Calculated properties

Compound; Space group; System; Functional; Result; lab value
cubic KNpO3; Pm-3m; -; r2SCAN meta-GGA; "crystallographic density Dx 6.87 g/cm^3; signed distance to the hull of all other phases (positive above) 40 meV/atom; cohesive energy Ec 5.72 eV/atom"; -
CsKHfTe3; Cmcm; -; DFT (PBE); "crystallographic density Dx 4.07 g/cm^3; signed distance to the hull of all other phases (positive above) 20 meV/atom; cohesive energy Ec 3.49 eV/atom"; -
LiMoGa2; Fm-3m; no spin; r2SCAN meta-GGA; "crystallographic density Dx 6.88 g/cm^3; cohesive energy Ec 3.16 eV/atom; DOS(EF) 0.903 per eV per atom"; -
hexagonal Pt2BiSb; P-6m2; -; r2SCAN meta-GGA; "crystallographic density Dx 13.61 g/cm^3; signed distance to the hull of all other phases (positive above) 18 meV/atom; cohesive energy Ec 4.39 eV/atom; DOS(EF) 0.46 per eV per atom"; -
CaAu; Pnma; -; DFT (PBE); "crystallographic density Dx 7.65 g/cm^3; signed distance to the hull of all other phases (positive above) -41 meV/atom; cohesive energy Ec 3.29 eV/atom; DOS(EF) 0.49 per eV per atom"; -
tetragonal Hf4ReOs3; I4/mmm; -; r2SCAN meta-GGA; "crystallographic density Dx 17.84 g/cm^3; cohesive energy Ec 7.85 eV/atom; DOS(EF) 0.31 per eV per atom"; -
cubic LiF; Pm-3n; -; r2SCAN meta-GGA; "crystallographic density Dx 1.77 g/cm^3; signed distance to the hull of all other phases (positive above) 76 meV/atom; cohesive energy Ec 4.32 eV/atom"; LiF (Fm-3m): density = 2.638 g/cm³ (single crystal, 298 K), cohesive energy = 204 kcal/mol (six-coordinate structure)
tetragonal CsBaFe4P4; P4/mmm; -; r2SCAN meta-GGA; "crystallographic density Dx 4.96 g/cm^3; signed distance to the hull of all other phases (positive above) 15 meV/atom; cohesive energy Ec 4.13 eV/atom; DOS(EF) 0.62 per eV per atom"; -